Task: estimate the vdW-DF result for rhombohedral LaIr2CoAl4 [R-3m].
Answer: density of states within about 0.4 eV of the Fermi energy 0.437 states/eV per atom

Task: estimate the DFT (PBEsol) result for a neutral Ba vacancy (next to 8 Ba) in Ba5Sr4 [I4/mmm] (27-atom cell, Ba-rich).
Answer: energy of formation 1.0 eV

Task: estimate the SG4 result for the orthorhombic Y2Se3(001) surface [Fddd] (film thickness 12.1 Å).
Answer: electron affinity (EA) 3.5 eV

Task: estimate the DFT (PBEsol) result for an isolated sheet of In3Ga3SSe5.
Answer: VBM depth below vacuum 5.9 eV

Task: estimate the DFT (PBEsol) result for triclinic Zn3CoTe4O12 [P-1].
Answer: Voigt–Reuss–Hill shear modulus 50.43 GPa, Young's modulus (Voigt–Reuss–Hill average) 130.9 GPa, maximum zone-centre vibrational frequency of the computational cell 656.9 1/cm, largest on-site spin moment 2.481 Bohr magnetons, enthalpy of mixing ΔH_mix from the Pnma end members CoTeO3 and ZnTeO3 1.576 meV atom⁻¹ and Voigt-Reuss-Hill Poisson ratio ν_VRH 0.298

Q: What does HSE12s give for orthorhombic V2MoGe6 [C222]?
A: The calculated Eg is 0.0 eV.

Task: estimate the SevenNet-0 (machine-learned potential) result for the (100) surface of K2TiF5 [Immm] (9.9 Å film).
Answer: surface energy γ 0.4 J/m2

Q: What does rigid-ion Morse (force field) give for trigonal CaZnO2 [P3121]?
A: The minimum optical phonon frequency ω_min at the Γ point (imaginary modes negative) is -56.71 1/cm.

Q: What does r2SCAN-L give for Pt5In [Cmmm]?
A: The density of states within about 0.2 eV of the Fermi energy is 0.925 states/eV per atom.

Task: estimate the DFT (r2SCAN) result for a neutral vacant Nb site in tetragonal Ba2GaNbO6 [P4/mmm] (40 atoms per supercell, pure elements as reference).
Answer: energy of formation 16.3 eV

Task: estimate the DFT (r2SCAN) result for the orthorhombic perovskite BiInO3(100) surface [Pna21] (film thickness 8.9 Å).
Answer: electron affinity (EA) 3.5 eV

Q: What does PET-MAD-S 1.6 (machine-learned potential) give for Cs substituting for Rb (site 2 of 2) in Rb2Po3 [Cc] (1 in 12)?
A: The substitutional energy is -0.1 eV.